Computed values

Task: estimate the DFT (r2SCAN) result for BaHfGe2O7 (space group C2).
Answer: maximum squared thickness-shear coupling factor 5.2 %, maximum e_31,f of a clamped film 0.85 C/m² and highest figure of merit for piezoelectric energy harvesting 4.8 GPa